First-principles data

A Ga atom (bonded to 4 O; 3.98 Å from the defect) at interstitial H (charge +1; as a hydroxyl; nearest metals Ga at 2.5 Å, Ga at 2.5 Å, Zn at 2.6 Å, In at 2.9 Å and In at 3.2 Å) in a-InGaZnO4 (low density, 4.75 g/cc) was studied in DFT (r2SCAN) (remark: not checked against measurements; a learned potential made the glass; the structure isn't a minimum in HSE06; without the cell's charged background, about 0.2 eV higher per unit of positive charge; with the core hole its sign may differ), where its initial-state contribution to the Ga 1s binding energy shift from the average over Ga atoms in the defect-free film equals 0.06 eV and its Ga 1s binding energy shift in the initial-state approximation, relative to the same atom without the defect equals 0.12 eV.